- hydroxylated α-cristobalite SiO2(101) (single silanols, 4.9 OH/nm²), band of the C-C stretch of CH3 bonded to C (mixed with the rock of CH3 bonded to C; the lower in wavenumber of 2 such; 3 modes per cell) at the reacting site after the step O-H* + Hf(OEt)4 → O-Hf(OEt)3* + EtOH, 1.6 nm² cell: rev-vdW-DF2 (remark: such values missed their lab check in r2SCAN+rVV10; the product may have lower forms) intensity-weighted mean harmonic frequency 900 cm-1
- SiO2 film on (11-20)-oriented 4H-SiC, O atom (bonded to 3 Si at 1.76 to 1.86 Å; 3.6 Å from the defect's centre; 3.5 Å into the amorphous SiO2 from the interface) at an O vacancy (charge +2; 2.0 Å into the amorphous SiO2 from the interface) in a stack: r²SCAN ΔSCF on HSE06 geometries (remark: atoms' shifts narrowly missed their lab check; one small model of the interface; atoms move off their sites) ΔBE(O 1s) vs. the interior mean of defect-free amorphous SiO2 2.81 eV
- hydroxylated monoclinic HfO2(-111) (2.3 terminal and 2.3 bridging OH per nm²) with OH replaced by Cl at 3.1 per nm², recoil ejection of HfCl2 from the surface, kick along the outward normal to the group HfCl2 as a whole with ligands that it shared with its neighbours, which has 5 Hf-O and 3 Cl-Hf bonds to the surface and whose Hf lies 1.83 Å below the highest atom, 1.31 nm² cell at 0 K, one trajectory after a recoil of 18.42 eV, the departing fragment being the kicked atoms with any ligands that hung on them, less any that have broken away: r²SCAN molecular dynamics elevation gain of the departing fragment at 14.8 fs 0.55 Å, elevation gain of the departing fragment at 29.8 fs 1.04 Å, elevation gain of the departing fragment at 46.3 fs 1.52 Å, elevation gain of the departing fragment at 65.8 fs 2.02 Å, elevation gain of the departing fragment at 88.3 fs 2.51 Å, elevation gain of the departing fragment at 116.8 fs 3.02 Å
- reaction Sc(MeCp)3* → Sc(cyclo[C(CH2)CHCHCHCH])(MeCp)2* + H* on Sc/Si-terminated ScSi(010) (axes c < a < b): harmonic transition-state theory on RPBE//rev-vdW-DF2 (remark: an adsorbed state has a lower form, perhaps behind a barrier) log10(kf/s⁻¹) at 200 °C 3.6, log10(kf/s⁻¹) at 300 °C 5.2, log10(kf/s⁻¹) at 400 °C 6.3